With LAK on r2SCAN geometries, we obtain for an O atom (bonded to 1 In and 3 Zn; 2.80 Å from the defect) at an O vacancy holding one H (charge +1; as H on metal; the missing O was bonded to 1 In, 1 Ga and 1 Zn; nearest metals In at 1.7 Å, Ga at 2.1 Å, Zn at 2.2 Å, Zn at 2.8 Å and Ga at 3.0 Å) in non-crystalline InGaZnO4 formed by cooling at 3 kelvin per picosecond (remark: such values missed their lab check; a learned potential made the glass) a ¹⁷O QCC (C_Q) of -2.77 MHz.